DFT results

## Hf3Si4C7 in R3m
SOGGA results
remark: doubtful
electron effective mass: 0.58 m_0

## RbAlHf2O6 in P4/mmm
DFT-PBEsol results
electron effective mass: 0.47 m_0